Calculated properties

HISS run on Si dangling bond (backed by two O and one Si) with added CH3 near the interface of SiO2 on Si(001) (model 2), z = 0.9 Å into amorphous SiO2, with z = 0 at interface 1 (remark: one site in one model; the defect moves or rebonds away from this site; the site was built around H, so may be tight; a lower structure may be missing; its depth differs with its charge; not checked against measurements) finished: passivation reaction energy (negative if exothermic) exchanging atoms with graphite and H2 molecules (Fermi level at mid-gap of Si) = -1.22 eV, passivation energy with CH4, releasing 1/2 H2 (negative if exothermic, Fermi level at Si midgap) = 0.24 eV